DFT results

At the r2SCAN level, Ga₂Au₂SrBa (No. 164) shows an average volume per atom of 26.8 Å³ per atom.
According to r2SCAN+rVV10, PdFr₂Po₂ (No. 71) has an E above hull of 0.0 meV atom⁻¹, a D_calc of 7.72 g cm⁻³ and a SOC-corrected formation energy of -0.705 eV per atom.
At the r2SCAN+U level, Mo₃Sr₄O₁₀ (No. 71) shows a largest magnetic moment from the spin density integrated over an atomic sphere of 1.03 μB.
At the r2SCAN level, Am2Ti2O5S2 (I4/mmm) shows a B0 of 134 GPa.
At the r2SCAN level, Sc₃Mn₃Se₈ (No. 166) shows an electron DOS effective mass of 1.9 m₀, an effective conduction band density of states (300 K) of 6.4e+19 cm^-3, a spacing of the two lowest conduction bands in the spin channel of the CBM of 1.24 eV, a hole eff. mass of 1.4 m₀, a DOS effective mass m*_DOS (holes) of 2.1 m₀ and a valence band effective density of states Nv at room temperature of 7.6e+19 cm^-3.
At the r2SCAN+U+rVV10 level, VOI (Pmmn) shows an average Bader charge of V of 1.79 e, an average Bader charge of O of -1.30 e and an average Bader charge of I of -0.49 e.
According to r2SCAN, Ti4Fe8GeSi3 (R-3m) has a per-atom electron population of the occupied Ti(3d) states of 3.0, a Ti 3d-band center vs. VBM (occupied states) of -2.62 eV, a per-atom electron population of the occupied Fe(3d) states of 7.1, a Fe 3d-band center vs. VBM (occupied states) of -1.85 eV, a per-atom electron population of the occupied Ge(4s) states of 1.3 and a Ge 4s-band center vs. VBM (occupied states) of -10.24 eV.
At the r2SCAN level, Rh₃Ru₂ (No. 12) shows an EFG tensor eigenvalue Vzz for Ru of -1.31 ×10²¹ V/m², a ηQ(Ru) of 0.33, an unsigned quadrupole coupling constant (QCC) of Ru of 14.6 MHz and a highest-frequency Ru NQR line of 4.30 MHz.
At the r2SCAN level, SnAlY₂ (No. 11) shows an interband contribution to ε2 at 0.5 eV of 31, an interband contribution to ε2 at 0.75 eV of 24, an interband contribution to ε2 at 1 eV of 19, an interband contribution to ε2 at 1.25 eV of 14, an interband contribution to ε2 at 1.5 eV of 13 and an interband contribution to ε2 at 2 eV of 13.
At the r2SCAN+rVV10 level, RbGaSnTe3 (Cmcm) shows an ε1 at 633 nm of 13 and a dielectric loss factor ε″ at 633 nm wavelength of 5.4.
At the r2SCAN level, Sn₂Al₃AuSc₃ (No. 189) shows an unsigned quadrupole coupling constant (QCC) of Al of 2.98 MHz, a highest-frequency Al NQR line of 0.819 MHz, an EFG tensor eigenvalue Vzz for Sn of -11.8 ×10²¹ V/m² and a ηQ(Sn) of 0.00.
According to r2SCAN, Zn₃MgFr₂F₁₂ (No. 166) has a Bader volume averaged over Fr sites of 39.8 Å³, a Bader volume averaged over Mg sites of 4.5 Å³, a Bader volume averaged over Zn sites of 7.5 Å³ and a Bader volume averaged over F sites of 14.2 Å³.